Calculated properties

Bi<sub>2</sub>OS<sub>2</sub> (P4/nmm, tetragonal), holes / r²SCAN + SOC (remark: The undoped crystal's own electrons and holes change the coefficient by 10 μV/K or more up to 10¹⁸ per cm³ at 600 K and up to 10¹⁹ at 900 K, and the second set's often at heavier doping and lower temperature too. Those values, of which some even have their sign reversed, hang on the gap, and on giving electrons and holes the same relaxation time. r2SCAN usually makes a gap too narrow. HSE06 gives these bands a gap of 0.64 eV) / Seebeck coefficient at 300 K (doping 1e+18 per cm³): 490 μV/K / Seebeck coefficient at 300 K (doping 1e+19 per cm³): 292 μV/K / Seebeck coefficient at 300 K (doping 1e+20 per cm³): 101 μV/K / Seebeck coefficient at 300 K (doping 1e+21 per cm³): 16 μV/K
calcium aluminum nitride (Ca<sub>6</sub>AlN<sub>5</sub>) (P6<sub>3</sub>/mcm, hexagonal), holes / r²SCAN + SOC (remark: The undoped crystal's own electrons and holes change the coefficient by 10 μV/K or more up to 10¹⁹ per cm³ at 900 K, and the second set's often at heavier doping and lower temperature too. Those values, of which some even have their sign reversed, hang on the gap, and on giving electrons and holes the same relaxation time. r2SCAN usually makes a gap too narrow. HSE06 gives these bands a gap of 1.50 eV) / Seebeck coefficient at 300 K (doping 1e+18 per cm³): 653 μV/K / Seebeck coefficient at 300 K (doping 1e+19 per cm³): 455 μV/K / Seebeck coefficient at 300 K (doping 1e+20 per cm³): 261 μV/K / Seebeck coefficient at 300 K (doping 1e+21 per cm³): 94 μV/K
zirconium chloride (ZrCl<sub>4</sub>) (P2/c, monoclinic), electrons / r²SCAN + SOC / Seebeck coefficient at 300 K (doping 1e+18 per cm³): -734 μV/K / Seebeck coefficient at 300 K (doping 1e+19 per cm³): -535 μV/K / Seebeck coefficient at 300 K (doping 1e+20 per cm³): -339 μV/K / Seebeck coefficient at 300 K (doping 1e+21 per cm³): -154 μV/K
Pu2C3-type Y<sub>2</sub>C<sub>3</sub>, holes / HSE06 + SOC / Seebeck coefficient at 300 K (doping 1e+18 per cm³): -11 μV/K / Seebeck coefficient at 300 K (doping 1e+19 per cm³): -10 μV/K / Seebeck coefficient at 300 K (doping 1e+20 per cm³): -4 μV/K / Seebeck coefficient at 300 K (doping 1e+21 per cm³): 39 μV/K
InSnF3 (Cm), electrons / HSE06 + SOC / Seebeck coefficient at 300 K (doping 1e+18 per cm³): -588 μV/K / Seebeck coefficient at 300 K (doping 1e+19 per cm³): -391 μV/K / Seebeck coefficient at 300 K (doping 1e+20 per cm³): -207 μV/K / Seebeck coefficient at 300 K (doping 1e+21 per cm³): -70 μV/K
Hg<sub>3</sub>SeS<sub>2</sub> (Cmc2<sub>1</sub>, orthorhombic), holes / r²SCAN + SOC (remark: The undoped crystal's own electrons and holes change the coefficient by 10 μV/K or more up to 10¹⁹ per cm³ at 300 K, up to 10²⁰ at 600 K and up to 10²⁰ at 900 K, and the second set's often at heavier doping and lower temperature too. Those values, of which some even have their sign reversed, hang on the gap, and on giving electrons and holes the same relaxation time. r2SCAN can close a real gap. HSE06 gives these bands a gap of 0.23 eV) / Seebeck coefficient at 300 K (doping 1e+18 per cm³): -50 μV/K / Seebeck coefficient at 300 K (doping 1e+19 per cm³): 70 μV/K / Seebeck coefficient at 300 K (doping 1e+20 per cm³): 154 μV/K / Seebeck coefficient at 300 K (doping 1e+21 per cm³): 52 μV/K
rock-salt SrS, holes / HSE06 + SOC / Seebeck coefficient at 300 K (doping 1e+18 per cm³): 534 μV/K / Seebeck coefficient at 300 K (doping 1e+19 per cm³): 338 μV/K / Seebeck coefficient at 300 K (doping 1e+20 per cm³): 163 μV/K / Seebeck coefficient at 300 K (doping 1e+21 per cm³): 64 μV/K
cubic spinel Ga<sub>2</sub>ZnO<sub>4</sub>, holes / HSE06 + SOC / Seebeck coefficient at 300 K (doping 1e+18 per cm³): 788 μV/K / Seebeck coefficient at 300 K (doping 1e+19 per cm³): 590 μV/K / Seebeck coefficient at 300 K (doping 1e+20 per cm³): 392 μV/K / Seebeck coefficient at 300 K (doping 1e+21 per cm³): 196 μV/K
BiMgO<sub>5</sub>As (P-1, triclinic), holes / r²SCAN + SOC / Seebeck coefficient at 300 K (doping 1e+18 per cm³): 637 μV/K / Seebeck coefficient at 300 K (doping 1e+19 per cm³): 439 μV/K / Seebeck coefficient at 300 K (doping 1e+20 per cm³): 247 μV/K / Seebeck coefficient at 300 K (doping 1e+21 per cm³): 92 μV/K
ordered CuIn<sub>0.5</sub>Al<sub>0.5</sub>S<sub>2</sub> (I-4, tetragonal), electrons / r²SCAN + SOC / Seebeck coefficient at 300 K (doping 1e+18 per cm³): -290 μV/K / Seebeck coefficient at 300 K (doping 1e+19 per cm³): -120 μV/K / Seebeck coefficient at 300 K (doping 1e+20 per cm³): -33 μV/K
yttrium indium oxide (YInO<sub>3</sub>) (R-3c, rhombohedral), electrons / r²SCAN + SOC / Seebeck coefficient at 300 K (doping 1e+18 per cm³): -389 μV/K / Seebeck coefficient at 300 K (doping 1e+19 per cm³): -200 μV/K / Seebeck coefficient at 300 K (doping 1e+20 per cm³): -62 μV/K
Na<sub>2</sub>HPO<sub>4</sub>·H<sub>2</sub>O (P-1, triclinic), electrons / HSE06 + SOC / Seebeck coefficient at 300 K (doping 1e+18 per cm³): -405 μV/K / Seebeck coefficient at 300 K (doping 1e+19 per cm³): -214 μV/K / Seebeck coefficient at 300 K (doping 1e+20 per cm³): -69 μV/K